Relaxed structures from a DFT study of these cases:
- a Si vacancy with added 3 H near the interface of Si2N2O on Si(001)
- a Si vacancy near the interface of Si2N2O on Si(001)

They can include metastable forms and reference structures, such as a clean host or a free molecule. Learned potentials proposed many of the starting structures, and made any amorphous part.

A periodic cell (H11N50O25Si160, charge +2, net moment 1 μB), relaxed in r2SCAN:
246
Lattice="11.5491 0 0 0 11.5491 0 -0.0578 0.2343 28.0609" pbc="T T T"
O 7.367 7.47 0.106
N 11.327 0.24 0.172
N 3.497 3.339 0.36
Si 9.491 3.918 0.7
Si 6.544 11.485 0.658
Si 1.382 0.339 0.882
Si 5.097 3.7 0.909
Si 5.901 7.628 0.854
Si 1.37 7.772 0.896
Si 9.703 0.103 0.974
Si 10.481 7.812 0.975
Si 2.071 4.032 1.128
Si 1.901 9.81 2.033
Si 5.811 1.81 2.103
Si 9.624 5.874 2.064
Si 5.961 9.645 2.089
Si 9.527 2.073 2.242
Si 5.592 5.708 2.179
Si 9.761 9.673 2.239
Si 1.679 2.096 2.408
Si 1.925 5.987 2.358
Si 7.649 5.81 3.423
Si 3.901 9.759 3.359
Si 3.811 1.91 3.473
Si 7.787 9.621 3.546
Si 7.627 1.985 3.575
Si 11.473 5.775 3.577
Si 0.096 9.749 3.599
Si 11.362 2.036 3.727
Si 3.832 5.925 3.674
Si 3.834 0.041 4.874
Si 3.833 3.88 4.857
Si 7.672 3.939 4.878
Si 7.682 7.701 4.881
Si 11.537 7.762 4.895
Si 3.869 7.896 4.894
Si 7.701 11.577 4.894
Si 11.516 0.072 4.999
Si 11.48 3.95 5.031
Si 5.763 0.056 6.237
Si 5.75 3.934 6.227
Si 1.927 7.78 6.244
Si 1.93 0.064 6.277
Si 1.93 3.889 6.251
Si 9.543 3.93 6.31
Si 9.6 7.746 6.255
Si 5.775 7.801 6.269
Si 9.579 11.59 6.312
Si 1.918 1.989 7.627
Si 5.764 2.006 7.582
Si 9.585 1.991 7.638
Si 1.94 5.827 7.586
Si 5.74 5.844 7.608
Si 9.591 5.844 7.649
Si 1.902 9.688 7.63
Si 5.769 9.715 7.638
Si 9.581 9.662 7.645
Si 0.005 5.809 8.941
Si 3.852 2.016 8.955
Si 7.659 2.003 8.985
Si 11.527 1.994 8.969
Si 3.83 5.821 8.981
Si 7.659 5.842 8.989
Si 3.836 9.694 8.986
Si 7.669 9.693 9.018
Si 11.523 9.669 8.978
Si 3.824 0.112 10.308
Si -0.017 3.912 10.34
Si 0.013 7.717 10.298
Si 3.832 7.748 10.317
Si 7.661 7.755 10.344
Si 11.517 11.615 10.305
Si 7.708 0.102 10.355
Si 3.804 3.9 10.363
Si 7.702 3.905 10.369
Si 1.889 0.127 11.646
Si 9.631 7.717 11.621
Si 1.872 3.934 11.742
Si 5.732 3.934 11.728
Si 9.63 3.893 11.749
Si 5.734 7.703 11.69
Si 1.924 7.759 11.678
Si 5.733 11.587 11.69
Si 9.632 11.639 11.716
Si 6.132 1.977 12.915
Si 9.648 9.641 12.937
Si 1.918 9.744 12.936
Si 9.596 5.854 13.049
Si 5.726 9.64 12.99
Si 1.837 1.998 13.086
Si 5.761 5.815 13.13
Si 1.922 5.873 13.095
Si 9.718 1.978 13.158
H 3.185 1.974 13.736
Si 7.701 9.512 14.205
Si 3.789 9.685 14.324
Si 0.021 9.83 14.275
Si 11.509 5.993 14.39
Si 3.841 5.819 14.504
Si 7.705 5.76 14.461
Si 7.788 1.912 14.575
Si 0.039 2.052 14.7
H 4.046 1.108 15.461
H 3.339 2.914 15.636
Si 7.674 11.322 15.605
Si 7.623 7.719 15.739
Si 3.784 7.811 15.72
Si -0.008 8.003 15.662
Si 7.832 3.895 15.918
Si 0.045 4.205 15.862
Si 11.473 11.5 15.934
Si 3.873 11.286 16.006
Si 3.792 4.197 16.232
Si 9.58 8.216 16.92
Si 5.909 10.611 16.966
Si 1.853 7.89 17.108
Si 5.678 8.137 17.07
Si 9.395 11.118 17.177
Si 5.906 3.669 17.258
Si 9.765 4.417 17.33
Si 1.844 11.104 17.281
Si 1.803 4.727 17.402
O 9.298 1.005 18.001
N 1.889 9.453 17.999
N 9.117 9.589 18.049
N 1.659 6.366 18.073
N 6.1 2.185 18.265
H 10.099 3.334 18.277
O 5.328 7.236 18.427
O 1.5 3.534 18.506
Si 9.782 6.586 18.491
N 1.944 0.679 18.6
N 6.337 4.687 18.642
Si 6.175 0.489 18.747
N 8.261 7.162 19.084
Si 1.739 2.224 19.426
Si 5.52 5.966 19.443
Si 8.872 1.454 19.496
Si 6.664 3.252 19.52
Si 8.301 8.854 19.488
N 4.864 11.217 19.609
Si 3.325 0.357 19.72
Si 1.104 6.589 19.734
N 11.006 7.053 19.686
Si 1.644 9.473 19.709
N 7.518 0.476 19.884
H 7.908 6.682 19.908
O 6.814 9.388 19.925
N 3.386 2.064 19.96
N 8.266 3.013 19.969
N 4.121 5.135 20.006
O 0.062 9.672 20.03
O 10.149 1.163 20.445
N 2.098 7.936 20.369
N 2.514 10.65 20.61
Si 4.132 3.414 20.676
Si 10.836 8.425 20.743
N 1.349 5.321 20.794
O 6.287 6.48 20.839
Si 5.518 10.012 20.758
N 0.823 2.493 20.942
O 5.725 3.113 20.852
N 9.215 8.797 20.956
Si 3.01 5.476 21.253
N 4.732 8.591 21.433
Si 7.505 0.342 21.604
Si 10.862 2.067 21.596
Si 8.453 3.273 21.688
O 10.064 3.498 21.785
Si 1.348 3.906 21.793
Si 3.082 8.14 21.827
N 3.066 3.881 21.884
N 6.036 11.14 21.991
H 7.71 4.45 22.118
Si 5.913 7.457 22.116
O -0.02 8.233 22.201
Si 2.427 10.792 22.287
N 8.725 10.985 22.348
N 8.051 1.779 22.493
N 3.056 6.588 22.526
Si 8.679 9.303 22.5
O 3.619 0.206 22.699
N 7.16 8.494 22.758
O 1.077 11.424 22.855
N 2.612 9.277 23.002
Si 5.136 0.333 23.216
N 10.762 1.43 23.222
Si 9.148 0.725 23.415
N 5.182 2.044 23.389
H 6.061 2.542 23.425
N 0.811 4.265 23.439
N 5.383 6.392 23.468
H 6.759 8.854 23.625
Si 11.102 8.091 23.759
Si 0.82 1.09 23.897
O 7.948 6.071 23.861
N 10.54 6.51 23.93
N 9.728 9.129 23.932
N 2.208 2.127 23.963
Si 3.779 5.979 23.997
Si 3.882 2.615 24.299
N 3.499 4.321 24.448
Si 11.32 5.111 24.418
Si 6.53 5.972 24.611
Si 1.895 3.68 24.667
Si 2.204 9.38 24.656
Si 9.214 5.956 24.815
N 5.396 11.355 24.812
N 0.884 8.238 24.855
N 8.522 11.572 24.909
N 9.874 4.362 25.008
H 1.802 10.719 24.966
H 5.203 10.409 25.116
O 6.55 4.468 25.218
Si 9.202 10.04 25.293
N 3.211 6.792 25.412
O 0.571 0.725 25.462
O 6.436 7.109 25.783
O 3.464 9.308 25.751
N 0.666 5.549 25.875
Si 1.513 6.996 25.873
N 4.129 2.082 25.971
Si 5.412 0.972 26.064
N 6.858 1.954 26.148
O 8.073 9.203 26.128
O 8.925 6.695 26.236
N 9.79 1.747 26.328
N 1.63 3.249 26.336
O 10.409 10.5 26.298
Si 8.255 0.988 26.361
Si 9.76 3.443 26.433
Si 10.975 0.487 26.54
Si 6.872 3.624 26.589
Si 7.704 7.707 26.602
Si 3.558 7.948 26.649
Si 2.939 2.44 27.136
Si 0.792 4.433 27.246
N 8.366 3.891 27.356
N 1.995 7.677 27.394
O 5.444 11.655 27.457
O 5.781 4.236 27.575
H 10.026 8.187 27.624
N 10.786 3.988 27.691
O 4.72 8.022 27.736
O 2.411 1.022 27.792
N 8.143 0.292 28.008

A periodic cell (H11N50O25Si160, charge +3), relaxed in r2SCAN:
246
Lattice="11.5491 0 0 0 11.5491 0 -0.0578 0.2343 28.0609" pbc="T T T"
O 7.369 7.472 0.107
N 11.328 0.242 0.174
N 3.496 3.341 0.362
Si 9.492 3.921 0.694
Si 6.549 11.486 0.653
Si 5.904 7.63 0.848
Si 1.384 0.342 0.88
Si 5.094 3.7 0.908
Si 1.372 7.775 0.891
Si 9.707 0.105 0.972
Si 10.482 7.816 0.973
Si 2.071 4.038 1.123
Si 1.905 9.812 2.037
Si 5.81 1.811 2.114
Si 9.627 5.877 2.065
Si 5.962 9.647 2.093
Si 9.53 2.08 2.245
Si 5.599 5.71 2.182
Si 9.765 9.674 2.243
Si 1.685 2.103 2.413
Si 1.928 5.991 2.358
Si 7.654 5.812 3.422
Si 3.904 9.763 3.359
Si 3.813 1.907 3.478
Si 7.79 9.625 3.545
Si 7.631 1.983 3.577
Si 11.476 5.78 3.575
Si 0.101 9.752 3.6
Si 11.367 2.035 3.728
Si 3.836 5.925 3.671
Si 3.839 0.041 4.883
Si 3.834 3.884 4.863
Si 7.675 3.944 4.881
Si 7.686 7.702 4.882
Si -0.008 7.764 4.896
Si 3.87 7.898 4.895
Si 7.705 11.577 4.901
Si 11.521 0.073 5.006
Si 11.484 3.956 5.033
Si 5.769 0.057 6.242
Si 5.754 3.932 6.23
Si 1.93 7.781 6.244
Si 1.935 0.064 6.282
Si 1.933 3.887 6.256
Si 9.548 3.927 6.31
Si 9.604 7.749 6.252
Si 5.778 7.803 6.266
Si 9.584 11.59 6.316
Si 1.919 1.989 7.633
Si 5.767 2.007 7.588
Si 9.588 1.991 7.64
Si 1.939 5.831 7.59
Si 5.741 5.848 7.608
Si 9.594 5.848 7.646
Si 1.906 9.687 7.633
Si 5.772 9.715 7.64
Si 9.585 9.66 7.645
Si 0.004 5.807 8.942
Si 3.856 2.016 8.959
Si 7.665 2.002 8.987
Si 11.529 1.994 8.972
Si 3.833 5.82 8.983
Si 7.663 5.84 8.986
Si 3.84 9.695 8.987
Si 7.674 9.69 9.017
Si 11.525 9.668 8.977
Si 3.824 0.111 10.31
Si -0.019 3.911 10.341
Si 0.014 7.718 10.297
Si 3.834 7.751 10.317
Si 7.663 7.754 10.345
Si 11.518 11.614 10.305
Si 7.711 0.097 10.352
Si 3.802 3.9 10.364
Si 7.703 3.907 10.367
Si 1.889 0.128 11.644
Si 9.633 7.713 11.623
Si 1.871 3.933 11.743
Si 5.735 3.938 11.727
Si 9.631 3.893 11.75
Si 5.737 7.7 11.692
Si 1.925 7.757 11.676
Si 5.737 11.583 11.686
Si 9.634 11.636 11.716
Si 6.152 1.976 12.902
Si 9.647 9.639 12.936
Si 1.919 9.744 12.93
Si 9.594 5.851 13.049
Si 5.727 9.639 12.993
Si 1.83 1.997 13.086
Si 5.759 5.815 13.133
Si 1.921 5.871 13.092
Si 9.711 1.976 13.157
H 3.175 1.969 13.739
Si 7.706 9.505 14.211
Si 3.787 9.684 14.324
Si 0.026 9.832 14.275
Si 11.511 5.991 14.39
Si 3.838 5.816 14.507
Si 7.706 5.756 14.464
Si 7.785 1.91 14.582
Si 0.034 2.053 14.7
H 4.038 1.109 15.462
H 3.332 2.914 15.631
Si 7.665 11.319 15.606
Si 7.617 7.713 15.742
Si 3.78 7.809 15.716
Si -0.016 8.002 15.656
Si 7.827 3.894 15.921
Si 0.04 4.204 15.862
Si 11.467 11.502 15.931
Si 3.867 11.286 16.005
Si 3.788 4.193 16.233
Si 9.578 8.217 16.922
Si 5.9 10.61 16.968
Si 1.85 7.888 17.112
Si 5.671 8.135 17.075
Si 9.393 11.118 17.18
Si 5.901 3.667 17.261
Si 9.762 4.416 17.332
Si 1.838 11.103 17.283
Si 1.801 4.725 17.405
O 9.294 1.006 17.999
N 1.881 9.45 17.995
N 9.114 9.588 18.045
N 1.655 6.365 18.071
N 6.098 2.184 18.264
H 10.099 3.333 18.277
O 5.321 7.234 18.427
O 1.495 3.531 18.503
Si 9.778 6.584 18.495
N 1.94 0.677 18.597
N 6.334 4.686 18.64
Si 6.173 0.49 18.75
N 8.257 7.161 19.081
Si 1.736 2.223 19.426
Si 5.516 5.963 19.445
Si 8.87 1.454 19.496
Si 6.663 3.252 19.521
Si 8.296 8.852 19.491
N 4.861 11.214 19.607
Si 3.322 0.355 19.719
Si 1.102 6.588 19.737
N 11.003 7.052 19.684
Si 1.639 9.471 19.71
N 7.517 0.475 19.883
H 7.9 6.681 19.904
O 6.81 9.387 19.918
N 3.384 2.063 19.956
N 8.265 3.013 19.968
N 4.117 5.132 20.004
O 0.057 9.67 20.025
O 10.149 1.161 20.442
N 2.095 7.934 20.367
N 2.51 10.649 20.608
Si 4.13 3.411 20.675
Si 10.833 8.425 20.743
N 1.347 5.318 20.793
O 6.286 6.478 20.838
Si 5.516 10.009 20.757
N 0.822 2.49 20.941
O 5.723 3.111 20.851
N 9.212 8.794 20.955
Si 3.009 5.473 21.254
N 4.73 8.588 21.431
Si 7.504 0.341 21.603
Si 10.861 2.065 21.595
Si 8.452 3.274 21.688
O 10.064 3.497 21.784
Si 1.346 3.904 21.793
Si 3.082 8.138 21.826
N 3.064 3.878 21.883
N 6.035 11.139 21.988
H 7.709 4.45 22.117
Si 5.912 7.455 22.116
O -0.02 8.235 22.199
Si 2.427 10.791 22.286
N 8.724 10.983 22.348
N 8.051 1.778 22.491
N 3.054 6.586 22.525
Si 8.677 9.302 22.501
O 3.619 0.206 22.697
N 7.157 8.496 22.756
O 1.076 11.421 22.855
N 2.613 9.276 23.001
Si 5.135 0.331 23.214
N 10.762 1.429 23.222
Si 9.149 0.724 23.412
N 5.184 2.042 23.389
H 6.063 2.541 23.419
N 0.81 4.263 23.439
N 5.382 6.392 23.468
H 6.747 8.868 23.614
Si 11.102 8.092 23.758
Si 0.821 1.089 23.895
O 7.948 6.074 23.861
N 10.54 6.511 23.929
N 9.728 9.129 23.933
N 2.209 2.125 23.963
Si 3.779 5.978 23.996
Si 3.884 2.615 24.296
N 3.5 4.32 24.446
Si 11.32 5.112 24.416
Si 6.529 5.975 24.611
Si 1.896 3.679 24.663
Si 2.206 9.382 24.654
Si 9.214 5.958 24.814
N 5.397 11.353 24.812
N 0.884 8.241 24.855
N 8.525 11.573 24.91
N 9.873 4.364 25.008
H 1.808 10.722 24.965
H 5.201 10.408 25.116
O 6.55 4.471 25.221
Si 9.204 10.04 25.293
N 3.21 6.79 25.413
O 0.573 0.726 25.462
O 6.435 7.112 25.785
O 3.467 9.307 25.751
N 0.662 5.553 25.876
Si 1.513 6.998 25.87
N 4.131 2.083 25.97
Si 5.413 0.973 26.06
N 6.86 1.954 26.149
O 8.075 9.207 26.133
O 8.927 6.697 26.237
N 9.792 1.749 26.333
N 1.631 3.251 26.334
O 10.408 10.502 26.304
Si 8.258 0.99 26.355
Si 9.761 3.445 26.431
Si 10.976 0.488 26.536
Si 6.873 3.625 26.587
Si 7.705 7.71 26.6
Si 3.56 7.948 26.646
Si 2.941 2.443 27.13
Si 0.791 4.436 27.241
N 8.368 3.892 27.357
N 1.996 7.679 27.393
O 5.445 11.66 27.46
O 5.784 4.231 27.58
H 10.025 8.189 27.623
N 10.788 3.988 27.692
O 4.718 8.021 27.74
O 2.415 1.028 27.797
N 8.146 0.295 28.013

A periodic cell (H11N50O25Si160, net moment 1 μB), relaxed in r2SCAN:
246
Lattice="11.5491 0 0 0 11.5491 0 -0.0578 0.2343 28.0609" pbc="T T T"
O 7.358 7.464 0.11
N 11.326 0.234 0.173
N 3.502 3.333 0.358
Si 9.491 3.912 0.718
Si 6.537 11.483 0.674
Si 1.383 0.333 0.892
Si 5.101 3.7 0.917
Si 5.893 7.625 0.868
Si 1.367 7.768 0.909
Si 9.7 0.1 0.987
Si 10.482 7.807 0.985
Si 2.077 4.024 1.139
Si 1.904 9.81 2.03
Si 5.818 1.811 2.099
Si 9.625 5.871 2.071
Si 5.963 9.643 2.091
Si 9.528 2.065 2.248
Si 5.586 5.706 2.183
Si 9.76 9.673 2.244
Si 1.675 2.087 2.408
Si 1.928 5.981 2.361
Si 7.646 5.814 3.434
Si 3.902 9.759 3.368
Si 3.812 1.919 3.477
Si 7.626 1.992 3.584
Si 11.478 5.773 3.585
Si 7.788 9.62 3.557
Si 0.1 9.75 3.602
Si 11.364 2.043 3.735
Si 3.83 5.928 3.686
Si 3.835 0.046 4.874
Si 3.839 3.881 4.861
Si 7.676 3.941 4.885
Si 7.683 7.705 4.892
Si -0.004 7.767 4.894
Si 3.873 7.899 4.901
Si 7.702 11.582 4.897
Si 11.518 0.075 4.999
Si 11.483 3.949 5.038
Si 5.764 0.061 6.244
Si 5.75 3.942 6.239
Si 1.932 0.071 6.282
Si 1.934 3.897 6.26
Si 9.547 3.941 6.32
Si 1.932 7.787 6.254
Si 5.775 7.806 6.283
Si 9.612 7.754 6.256
Si 9.583 11.596 6.315
Si 1.929 1.997 7.635
Si 5.771 2.011 7.593
Si 9.589 1.997 7.641
Si 1.949 5.833 7.595
Si 5.744 5.849 7.622
Si 1.907 9.697 7.639
Si 5.771 9.724 7.649
Si 9.585 9.666 7.649
Si 9.597 5.86 7.651
Si 0.01 5.821 8.949
Si -0.016 2.002 8.972
Si 3.857 2.025 8.974
Si 7.671 2.009 8.992
Si 3.832 5.825 8.999
Si 7.672 5.855 8.993
Si 3.838 9.714 9.005
Si 7.678 9.71 9.024
Si 11.529 9.683 8.988
Si 3.848 0.128 10.345
Si -0.013 3.921 10.347
Si 0.012 7.728 10.309
Si 3.833 7.758 10.325
Si 7.654 7.767 10.35
Si -0.022 11.63 10.322
Si 7.692 0.105 10.365
Si 3.829 3.908 10.392
Si 7.698 3.927 10.362
Si 9.623 7.729 11.628
Si 5.767 0.1 11.716
Si 9.63 0.102 11.713
Si 1.9 0.152 11.671
Si 5.781 3.916 11.723
Si 9.629 3.894 11.745
Si 5.728 7.728 11.705
Si 1.924 7.773 11.688
Si 1.875 3.933 11.751
Si 9.635 9.655 12.941
Si 1.911 9.76 12.95
Si 9.586 5.855 13.047
Si 5.713 9.681 12.984
Si 1.779 2.018 13.134
Si 5.931 2.017 13.096
Si 5.759 5.811 13.107
Si 1.915 5.878 13.097
Si 9.703 1.98 13.17
H 3.031 2.044 13.92
H 4.782 2.074 14.027
Si 7.682 9.533 14.207
Si 3.784 9.72 14.333
Si 0.006 9.831 14.277
Si 11.498 5.991 14.388
Si 7.803 1.927 14.519
Si 3.846 5.81 14.489
Si 7.69 5.765 14.459
Si -0.014 2.049 14.693
H 3.892 1.183 15.639
Si 7.664 11.356 15.598
Si 7.613 7.729 15.729
Si 3.771 7.814 15.72
Si -0.019 8 15.663
Si 7.824 3.879 15.896
Si 0.022 4.198 15.859
Si 11.45 11.496 15.94
Si 3.824 11.302 16.051
Si 3.814 4.24 16.242
Si 9.564 8.216 16.917
Si 5.896 10.623 16.95
Si 1.835 7.872 17.103
Si 5.667 8.137 17.061
Si 5.904 3.663 17.24
Si 9.373 11.116 17.171
Si 9.741 4.418 17.322
Si 1.813 11.079 17.294
Si 1.789 4.695 17.379
O 9.291 1.001 18.012
N 1.858 9.428 18.014
N 1.641 6.34 18.069
N 9.104 9.587 18.06
N 6.089 2.18 18.268
H 10.075 3.344 18.282
O 5.324 7.241 18.432
O 1.489 3.519 18.509
Si 9.768 6.582 18.481
N 1.917 0.66 18.619
N 6.327 4.678 18.643
Si 6.162 0.481 18.741
N 8.252 7.155 19.094
Si 1.722 2.21 19.427
Si 5.51 5.961 19.433
Si 8.857 1.448 19.498
Si 6.648 3.245 19.518
Si 8.292 8.848 19.487
N 4.852 11.212 19.618
Si 3.309 0.343 19.721
Si 1.092 6.571 19.723
N 10.995 7.045 19.686
Si 1.632 9.454 19.716
N 7.504 0.47 19.89
H 7.906 6.675 19.92
O 6.807 9.381 19.94
N 3.369 2.051 19.966
N 8.248 3.005 19.979
N 4.11 5.128 20.006
O 0.056 9.665 20.061
N 2.088 7.917 20.374
O 10.13 1.158 20.458
N 2.51 10.63 20.618
Si 4.118 3.406 20.672
Si 10.825 8.409 20.748
N 1.336 5.311 20.798
O 6.27 6.471 20.841
Si 5.506 10.007 20.759
N 0.808 2.486 20.949
O 5.71 3.104 20.853
N 9.205 8.786 20.962
Si 2.998 5.468 21.251
N 4.72 8.585 21.442
Si 7.493 0.333 21.606
Si 10.847 2.063 21.603
Si 8.434 3.262 21.694
O 10.046 3.492 21.797
Si 1.339 3.898 21.797
Si 3.07 8.128 21.828
N 3.056 3.873 21.884
N 6.025 11.131 21.998
H 7.691 4.436 22.129
Si 5.903 7.448 22.116
O -0.032 8.209 22.208
Si 2.417 10.777 22.292
N 8.712 10.976 22.355
N 8.036 1.769 22.502
N 3.05 6.576 22.529
Si 8.67 9.293 22.503
O 3.608 11.735 22.721
N 7.152 8.481 22.764
O 1.068 11.417 22.858
N 2.594 9.261 23.006
Si 5.127 0.323 23.224
N 10.75 1.421 23.227
Si 9.134 0.716 23.423
N 5.168 2.034 23.39
H 6.047 2.531 23.427
N 0.803 4.257 23.445
N 5.377 6.382 23.472
H 6.758 8.826 23.64
Si 11.091 8.079 23.767
Si 0.809 1.082 23.901
O 7.944 6.063 23.865
N 10.53 6.498 23.943
N 9.72 9.121 23.935
N 2.197 2.12 23.966
Si 3.772 5.969 24
Si 3.872 2.605 24.306
Si 11.314 5.101 24.43
N 3.492 4.311 24.45
Si 6.524 5.964 24.615
Si 1.886 3.673 24.676
Si 2.192 9.365 24.66
Si 9.206 5.941 24.825
N 5.396 11.351 24.82
N 0.873 8.224 24.863
N 8.512 11.565 24.917
N 9.868 4.351 25.017
H 1.786 10.703 24.968
H 5.209 10.404 25.126
O 6.55 4.46 25.222
Si 9.195 10.034 25.298
N 3.206 6.786 25.414
O 0.563 0.714 25.464
O 6.432 7.104 25.783
O 3.457 9.299 25.751
N 0.665 5.535 25.88
Si 1.509 6.984 25.883
N 4.124 2.074 25.974
Si 5.41 0.968 26.075
N 6.854 1.951 26.149
O 8.067 9.191 26.127
O 8.915 6.683 26.243
N 9.787 1.739 26.327
N 1.626 3.239 26.342
O 10.407 10.491 26.294
Si 8.25 0.981 26.376
Si 9.756 3.433 26.447
Si 10.972 0.479 26.551
Si 6.87 3.62 26.598
Si 7.697 7.699 26.611
Si 3.552 7.942 26.656
Si 2.938 2.433 27.147
Si 0.792 4.421 27.262
N 8.363 3.882 27.366
N 1.991 7.669 27.398
O 5.441 11.649 27.462
O 5.776 4.242 27.573
H 10.028 8.182 27.632
N 10.783 3.982 27.696
O 4.719 8.021 27.735
O 2.408 1.011 27.788
N 8.138 0.287 28.009

A periodic cell (H11N50O25Si160, charge -1), relaxed in r2SCAN:
246
Lattice="11.5491 0 0 0 11.5491 0 -0.0578 0.2343 28.0609" pbc="T T T"
O 7.355 7.467 0.107
N 11.325 0.233 0.171
N 3.5 3.333 0.355
Si 9.491 3.91 0.722
Si 6.533 11.485 0.675
Si 1.382 0.333 0.893
Si 5.099 3.699 0.919
Si 5.89 7.627 0.869
Si 1.365 7.767 0.911
Si 9.698 0.098 0.988
Si 10.479 7.805 0.988
Si 2.075 4.022 1.141
Si 1.901 9.809 2.033
Si 5.815 1.811 2.102
Si 9.623 5.868 2.075
Si 5.959 9.645 2.092
Si 5.582 5.705 2.183
Si 9.757 9.672 2.246
Si 9.525 2.062 2.25
Si 1.674 2.085 2.411
Si 1.925 5.978 2.363
Si 7.642 5.81 3.436
Si 3.899 9.758 3.374
Si 3.81 1.917 3.483
Si 7.623 1.989 3.588
Si 11.476 5.77 3.589
Si 7.784 9.618 3.56
Si 0.096 9.749 3.606
Si 11.362 2.041 3.739
Si 3.828 5.926 3.689
Si 3.832 0.044 4.882
Si 3.836 3.88 4.868
Si 7.673 3.938 4.891
Si 7.676 7.701 4.894
Si -0.009 7.764 4.898
Si 3.868 7.896 4.908
Si 7.7 11.579 4.903
Si 11.517 0.073 5.006
Si 11.481 3.946 5.043
Si 5.747 3.937 6.246
Si 1.929 0.07 6.292
Si 5.762 0.058 6.252
Si 1.931 3.892 6.269
Si 9.546 3.937 6.327
Si 9.603 7.748 6.257
Si 1.925 7.784 6.26
Si 5.77 7.801 6.292
Si 9.582 11.593 6.323
Si 1.928 1.994 7.649
Si 5.766 2.008 7.603
Si 1.942 5.83 7.603
Si 5.737 5.843 7.633
Si 1.899 9.692 7.646
Si 9.593 1.995 7.653
Si 9.597 5.856 7.657
Si 5.763 9.72 7.659
Si 9.581 9.658 7.65
Si -0.015 1.998 8.993
Si 3.855 2.019 8.991
Si 7.671 2.006 8.998
Si 0.007 5.804 8.961
Si 3.823 5.812 9.011
Si 7.671 5.847 8.999
Si 3.828 9.715 9.015
Si 7.676 9.708 9.029
Si 11.52 9.681 8.995
Si 0.013 7.721 10.308
Si 3.825 7.752 10.328
Si -0.003 11.621 10.337
Si 3.818 0.122 10.364
Si 7.692 0.101 10.373
Si 0.022 3.912 10.378
Si 3.805 3.901 10.415
Si 7.701 3.922 10.374
Si 7.655 7.762 10.353
Si 9.627 7.725 11.632
Si 5.757 0.103 11.709
Si 9.637 0.108 11.713
Si 1.891 0.229 11.723
Si 5.774 3.906 11.722
Si 9.641 3.882 11.747
Si 5.726 7.721 11.704
Si 1.919 7.763 11.696
Si 1.885 3.828 11.828
Si 9.642 9.658 12.939
Si 1.912 9.777 12.923
Si 9.595 5.846 13.047
Si 5.713 9.68 12.976
Si 5.88 2.01 13.106
Si 1.919 5.845 13.084
Si 5.754 5.803 13.108
Si 9.717 1.977 13.186
Si 2.078 1.984 13.305
H 4.632 2.055 13.918
Si 7.684 9.533 14.2
Si 3.779 9.707 14.318
Si 0.02 9.835 14.273
Si 11.509 5.983 14.387
Si 7.783 1.925 14.505
Si 3.841 5.825 14.494
Si 7.693 5.76 14.453
Si 0.067 2.045 14.619
H 3.946 1.133 15.556
H 3.327 2.933 15.557
Si -0.014 8 15.649
Si 7.667 11.356 15.592
Si 7.618 7.726 15.721
Si 3.777 7.82 15.709
Si 0.032 4.173 15.841
Si 7.827 3.872 15.892
Si 11.46 11.523 15.918
Si 3.838 11.285 16.026
Si 3.783 4.193 16.215
Si 9.57 8.22 16.906
Si 5.903 10.617 16.943
Si 1.84 7.881 17.091
Si 5.673 8.14 17.053
Si 5.902 3.67 17.232
Si 9.387 11.12 17.154
Si 9.754 4.414 17.305
Si 1.818 11.09 17.271
Si 1.785 4.708 17.372
O 9.293 1.001 18.009
N 1.863 9.438 18.008
N 1.649 6.35 18.067
N 9.11 9.59 18.055
N 6.088 2.182 18.267
H 10.073 3.353 18.286
O 5.324 7.242 18.428
O 1.489 3.532 18.514
Si 9.769 6.582 18.465
N 1.925 0.667 18.609
N 6.325 4.683 18.64
Si 6.165 0.481 18.728
N 8.256 7.157 19.091
Si 1.725 2.216 19.416
Si 5.512 5.966 19.428
Si 8.857 1.45 19.49
Si 6.646 3.249 19.51
Si 8.296 8.853 19.474
N 4.855 11.217 19.615
Si 3.311 0.349 19.709
Si 1.093 6.579 19.712
N 10.997 7.051 19.679
Si 1.635 9.462 19.705
N 7.504 0.472 19.887
H 7.917 6.678 19.92
O 6.811 9.381 19.944
N 3.369 2.057 19.967
N 8.245 3.006 19.977
N 4.112 5.136 20.007
O 0.061 9.673 20.064
N 2.09 7.924 20.37
O 10.127 1.163 20.458
N 2.513 10.638 20.613
Si 4.117 3.413 20.666
Si 10.827 8.412 20.739
N 1.334 5.322 20.797
O 6.271 6.475 20.84
Si 5.507 10.012 20.751
N 0.807 2.491 20.946
O 5.709 3.113 20.851
N 9.208 8.792 20.955
Si 2.997 5.475 21.247
N 4.721 8.592 21.441
Si 7.493 0.337 21.599
Si 10.847 2.069 21.598
Si 8.431 3.264 21.687
O 10.043 3.496 21.797
Si 1.338 3.906 21.788
Si 3.07 8.134 21.821
N 3.055 3.88 21.881
N 6.026 11.133 21.996
H 7.69 4.438 22.126
Si 5.903 7.454 22.111
O -0.035 8.207 22.203
Si 2.416 10.783 22.285
N 8.711 10.98 22.352
N 8.034 1.773 22.501
N 3.05 6.583 22.526
Si 8.671 9.296 22.494
O 3.607 11.734 22.73
N 7.156 8.48 22.763
O 1.068 11.421 22.855
N 2.59 9.266 23.001
Si 5.129 0.324 23.221
N 10.748 1.426 23.224
Si 9.133 0.72 23.419
N 5.168 2.035 23.389
H 6.046 2.535 23.414
N 0.803 4.262 23.443
N 5.377 6.386 23.47
H 6.767 8.821 23.643
Si 11.09 8.08 23.76
Si 0.807 1.087 23.897
O 7.943 6.062 23.865
N 10.529 6.5 23.943
N 9.721 9.124 23.93
N 2.196 2.123 23.964
Si 3.771 5.974 23.996
Si 3.871 2.607 24.303
N 3.492 4.315 24.448
Si 11.314 5.103 24.429
Si 6.523 5.967 24.613
Si 1.886 3.676 24.672
Si 2.19 9.367 24.654
Si 9.205 5.942 24.824
N 5.399 11.353 24.819
N 0.873 8.224 24.858
N 8.512 11.568 24.914
N 9.868 4.352 25.017
H 1.779 10.702 24.966
H 5.207 10.408 25.124
O 6.548 4.465 25.223
Si 9.196 10.037 25.292
N 3.204 6.787 25.413
O 0.561 0.719 25.461
O 3.454 9.3 25.746
O 6.432 7.109 25.779
N 0.662 5.539 25.881
Si 1.508 6.987 25.881
N 4.122 2.075 25.971
Si 5.409 0.971 26.072
N 6.854 1.953 26.147
O 8.069 9.193 26.123
O 8.914 6.685 26.242
N 9.785 1.74 26.326
N 1.626 3.243 26.338
O 10.408 10.493 26.289
Si 8.249 0.982 26.375
Si 9.755 3.434 26.447
Si 10.971 0.481 26.549
Si 6.869 3.621 26.599
Si 7.697 7.703 26.61
Si 3.549 7.945 26.655
Si 2.936 2.434 27.146
Si 0.791 4.422 27.262
N 8.363 3.884 27.365
N 1.989 7.673 27.396
O 5.44 11.652 27.459
O 5.774 4.24 27.573
H 10.025 8.181 27.635
N 10.782 3.982 27.696
O 4.718 8.024 27.73
O 2.403 1.012 27.784
N 8.135 0.288 28.007
